Compound; Space group; Functional; Cell volume per atom [Å³ per atom]
AgZnInTe2Se; P1; DFT-r2SCAN; 30.1